Calculated properties

compound	symmetry	system	functional	remark	result
rock-salt MgO with 4 Be for Mg in 16 formula units	-	one quasi-random cell, (111) film at -1% biaxial strain, space group P1, pseudocubic axes a ≤ b ≤ c	LDA	the same calculation in r2SCAN+rVV10 missed its lab check; for one orientation of the dopants; r2SCAN+rVV10 missed a lab check of how strain shifts anatase's soft mode	proportion of the ionic dielectric response along b arising from the soft phonon 0.15
amorphous SiO₂ with 4.1 OH/nm²	-	band of the O-H stretch of hydrogen-bonded OH bonded to Si (the higher in wavenumber of 2 such; 2 modes per cell) at the reacting site before the step O-H* + (O)2Hf(C5H5)(NMe2)* → (O)3Hf(C5H5)* + HNMe2 (earlier: HfCp(NMe2)3 binds at O-H and loses NMe2 as HNMe2, then the grafted group loses NMe2 as HNMe2 to another O-H), simulation cell of 1.5 nm²	rev-vdW-DF2	not checked against measurements; one small patch, and a learned potential made the glass	out-of-plane IR intensity per cell 25 km/mol
C interstitial near the Al₂O₃/4H-SiC(0001) interface	-	a-Al₂O₃/4H-SiC(0001̄) C-face, interface 2, 1.7 Å into the a-Al₂O₃, q = 0: 1 Al + 2 O neighbours, q = -4: 2 Al + 1 O neighbours	HSE06	one site in one model; shallow levels aren't counted; includes a wider rearrangement of the stack; its rebonding leaves an atom further out short of a bond; involves a charge that breaks a bond of the interface's own; the defect moves or rebonds away from this site	most stable defect charge state at the valence-band edge of 4H-SiC 0.00 e; stable charge state at the CBM of 4H-SiC -4 e
Ge(110):H (1 H per top Ge)	-	etch step (*Ge)(*GeH)2Ge• + Cl2(g) → (*Ge)(*GeH)2GeCl + Cl(g) (the dangling bond taking Cl from Cl2), in-plane cell area of 1.36 nm²	r2SCAN+rVV10	this method missed its lab check on barriers; no saddle was found; semilocal DFT tends to lower or remove radicals' barriers; the barrier from the intact adsorbed state is unknown	activation energy relative to the start of the reaction path 0.00 eV
the gas-phase protolysis Ti(CH3)Cl3 + CH3OH → Ti(CH3O)(CH3)Cl2 + HCl	-	-	CCSD(T)//ωB97X-D3(BJ)	the same calculation in ωB97M-V missed its lab check on activation energies; its basis overbinds saddles with such heavy atoms, so the barrier is probably too low	H(TS) − H(separated reactants) at 298 K on the singlet (S = 0) surface 16.9 kJ mol⁻¹
beta-gallium oxide	-	complex formed by a fluorine-on-oxygen substitution and a vacant gallium site, with the Ga site 4-coordinated by O (⟨d⟩ = 1.84 Å) and the O site 3-coordinated by Ga (⟨d⟩ = 1.91 Å), net spin moment 2 μ_B at q = 0, 1 μ_B at q = -1	HISS	this method missed its lab check	(0/−) CTL above the VBM 1.71 eV; (0/−) CTL below the CBM 3.69 eV
1L AlGaSe₃ (α-In₂Se₃ prototype, bottom→top Se-Al-Se-Ga-Se)	-	reversed polarity (4-fold metal at top), cell clamped to the polar one (4-fold metal at bottom)	PBEsol	not checked against measurements	VBM relative to the vacuum level above -4.863 eV; E_CBM − E_vac (top side) -3.697 eV
C	Fd-3m	Al on C's site next to O on C's site, charge 0, spin 1/2, about Cs symmetry, nucleus: C with 4 C at 1.53 to 1.54 Å, 3.7 Å from the atom with the most spin, mean of 2 alike	HSE06	-	A(¹³C) principal value (smallest in magnitude) 9.86 MHz; principal ¹³C hyperfine coupling constant of intermediate magnitude 10.0 MHz; ¹³C hyperfine principal value Azz (largest in magnitude) 14.4 MHz; core-polarization contribution to the ¹³C isotropic hyperfine coupling constant -0.98 MHz
interstitial H at the interfaces of Si₃N₄ on both polar surfaces of GaN	-	1.0 Å into amorphous Si₃N₄ from interface 1, Ga face (0001) of GaN against Si₃N₄, bonded to 1 N at charge +1 and to 1 Si at charge -1	TASK	one site in one model; the defect moves or rebonds away from this site; the same calculation in HSE06 missed its lab check	energy of the +1/-1 transition level relative to the valence-band edge of GaN 2.35 eV
HZO (HfZrO₄)	Pc	complex formed by a silicon-on-hafnium substitution and a vacant oxygen site, polar orthorhombic phase, Hf and Zr in alternate (001) planes, charge -1, spin 1/2, on the O site with 2 Hf and 1 Zr at a mean 2.11 Å, about C1 symmetry, nucleus: O with 2 Zr at 2.07 to 2.12 Å and 1 Hf at 2.13 Å, 2.77 Å from the atom with the most spin	r2SCAN on HSE06 geometries	in a test radical the isotropic part was over 25% off the all-electron value	¹⁷O isotropic hyperfine coupling constant -29.4 MHz; anisotropic part b of the ¹⁷O hyperfine interaction (A∥ = a_iso + 2b) -3.09 MHz
monoclinic zirconia	-	complex formed by a calcium-on-zirconium substitution and a germanium-on-zirconium substitution, charge state -2	r2SCAN	-	q_Bader(O) for one atom 0.9 Å from the defect center -1.32 e; q_Bader(O) for one atom 2.2 Å from the defect center -1.30 e; q_Bader(O) for one atom 2.4 Å from the defect center -1.31 e; q_Bader(O) for one atom 2.5 Å from the defect center -1.36 e; q_Bader(Zr) for one atom 2.9 Å from the defect center 2.65 e; q_Bader(Zr) for one atom 3.0 Å from the defect center 2.66 e
bare Rh(111)	-	ordered monolayer of the sulfonic acid C8H18O3S (R-SO3H → RSO3* + ½ H2, R = octyl), 4.02 molecules per nm², 1 per cell	rev-vdW-DF2	this kind of calculation missed its lab check; such tilts were far too large	chain tilt θt away from the perpendicular to the surface 44 deg
C on O's site near the interface of amorphous Al2O3 on bixbyite In2O3(001)	-	2.5 Å into the bixbyite In2O3 from interface 1	HSE06	one site in one model; a metastable level; includes a wider rearrangement of the stack; this method missed its lab check	+3/+2 transition level above the VBM of bixbyite In₂O₃ 0.97 eV
HCOOH* dissociation to HCOO* and H* on the Ir(111) surface with 1.9 preadsorbed EtCp ligands per nm²	-	A = 1.61 nm²	harmonic transition-state theory on r2SCAN+rVV10//rev-vdW-DF2	the same calculation in rev-vdW-DF2 missed its lab check on clean surfaces' barriers	base-10 logarithm of the forward reaction rate constant in s⁻¹ at 200 °C 12.2; base-10 logarithm of the forward reaction rate constant in s⁻¹ at 300 °C 12.0; base-10 logarithm of the forward reaction rate constant in s⁻¹ at 400 °C 11.9; log10 kb (s⁻¹ per site, unit coverages) at 300 °C 6.8
c-indium oxide	-	tellurium-on-oxygen substitution, lowest-energy configuration for each charge state	DD-r2SCAN	not checked against measurements	relaxation volume (charge state +2, electron reservoir at the VBM) 22.9 Å3; ΔV_rel (q = +2, EF = EC) 34.3 Å3; lower bound over defect orientations of the formation energy change per unit tensile biaxial strain in the (001) plane, charge +2, Fermi level at VBM -338 meV/%; biaxial strain coefficient of the defect formation energy ((001) plane, tensile positive), highest value over all orientations, charge state +2, Fermi energy at the valence-band edge -138 meV/%; minimum ∂E_form/∂ε over orientations, uniaxial tension along [110] with lateral relaxation, charge state +2, Fermi level at Ev -158 meV/%; max ∂E_form/∂ε for [110] uniaxial stress, tension positive, maximum taken over orientations, charge state q = +2, εF = VBM -21 meV/%
pristine Al(111)	-	ordered monolayer of the alkyne C10H18 (R-C≡CH → RCC* + ½ H2, R = octyl), 3.63 molecules per square nanometre, with 1 in the computational cell	rev-vdW-DF2	this kind of calculation missed its lab check; such changes were mostly too negative; a thicker slab binds a little more weakly	work function change upon coating -1.23 eV
ZnO (P63mc) at a doping level of 1.2×10²¹ cm⁻³ (2.78% substitution of Zn by Ge)	-	periodic dopant array, charge state q = 0, cell fixed to the undoped r2SCAN lattice, local symmetry 3m, no SOC	TASK on r2SCAN geometries	not checked against measurements; another form is close in energy, and other methods may prefer it	EF − EC (undoped host with the same number of electrons in jellium) 1.641 eV
a shorted capacitor of wurtzite Al0.67Sc0.33N (0001) between Pt(111) electrodes	-	8 cation planes thick, ordered alloy with zigzag chains of the rarer cation, fcc Pt strained to fit the film, single domain, with 1/3 O added for each outermost cation at its top interface, polarized toward the top interface	RPBE on r2SCAN+rVV10 geometries	not checked against measurements; an interface reacted	out-of-plane electric field in the film (negative when opposite to the polarization) -3.7 MV/cm
hydroxylated w-ZnO(0001) with a bridging OH coverage of 5.6 nm⁻²	-	In atom (in C6H15InN; bonded to 2 C, and to 2 O of the surface) of the adsorbed product of the step O-H* + InMe2(dmp) → O-InMe(dmp)* + CH4 (dmp = 3-dimethylaminopropyl), surface coverage 0.92 nm⁻²	PBEsol ΔSCF on r2SCAN+rVV10 geometries	its lab check passed, but had no case like this; the slab has an unscreened polarization field; the slab's own field lowers the top's lines by roughly 0.2 eV against the substrate's; its calibration, in a metal, may not carry over; the product may have lower forms	In 3d5/2 binding energy (referenced to the vacuum level of the adsorbate-free surface, calibrated to one measured line) 447.35 eV
rutile TiO2 with 1 Dy for Ti and 1 F for O in 16 formula units	-	lowest arrangement found, stress-free, space group Cm, the ideal rutile cell's axes a ≤ b	PBEsol	not checked against measurements; the rutile cell can't hold a distortion that may lower it; undoped rutile TiO2 comes out much too soft; includes local shifts around the defects	mean polar displacement Δ_Ti along a 0.034 Å; mean polar displacement Δ_Ti along b 0.033 Å; average polar displacement of Ti along c 0.000 Å
gaseous CoCp(NH3)	-	name: ammine(cyclopentadienyl)cobalt	binary-encounter-Bethe (BEB) theory on G0W0 levels//ωB97X-D3(BJ)	not checked against measurements	kiz (Maxwellian, Te = 2 eV) 2.2e-15 m³/s; kiz (Maxwellian, Te = 3 eV) 1e-14 m³/s; kiz (Maxwellian, Te = 5 eV) 4.3e-14 m³/s; kiz (Maxwellian, Te = 10 eV) 1.7e-13 m³/s
ditungsten carbide (W₂C)	P3̄1m	dissolved Pt, chemical potentials bounded by the elemental phases or spontaneous vacancy formation, competing compounds not considered	r2SCAN	this method missed its lab check	W-rich equilibrium activation enthalpy of diffusion via V_W, with its most stable site as the zero of energy 4.00 eV; equilibrium Ea for W-vacancy-assisted diffusion from the ground-state site, C-rich 3.96 eV
interstitial H in amorphous In-Ga-Sn oxide (In:Ga:Sn = 1:1:1)	-	mean over sites	r2SCAN	a learned potential made the glass; not checked against measurements; in r2SCAN it would probably ionise first at some sites	lowest barrier for a single H hop between metal atoms, charge state -1 0.66 eV
gaseous Sb(OH)(OiPr)2	-	name: hydroxodiisopropoxoantimony	binary-encounter-Bethe (BEB) theory on Hartree-Fock orbitals with an ωB97M-V threshold	not checked against measurements	electron energy at the ionization cross section maximum 81 eV